r²SCAN on HSE06 geometries run on cubic In2O3, missing In atom, charge +2, spin 3/2, on the In site with 6 O at a mean 2.19 Å, about C2 symmetry, nucleus: In with 5 O at 2.10 to 2.19 Å, 4.57 Å from the atom with the most spin, mean of 2 alike (remark: a lower, rearranged state exists; the state is in doubt; the ground state is unsure; the isotropic part lacks core polarization) finished: Fermi contact hyperfine parameter a of ¹¹⁵In = -10.9 MHz, ¹¹⁵In dipolar hyperfine coupling T (A∥ = A_iso + 2T) = 0.20 MHz
r²SCAN on HSE06 geometries run on InGaZnO4 (P2/m), complex formed by a missing In atom and a Ga-on-Zn antisite, Ga and Zn ordered in rows, charge -1, spin 1/2, on the In site with 6 O at a mean 2.19 Å, about Cs symmetry, nucleus: In with 6 O at 2.10 to 2.27 Å, 2.22 Å from the atom with the most spin, mean of 2 alike (remark: the isotropic part lacks core polarization) finished: Fermi contact hyperfine parameter a of ¹¹⁵In = -80.8 MHz, ¹¹⁵In dipolar hyperfine coupling T (A∥ = A_iso + 2T) = -2.42 MHz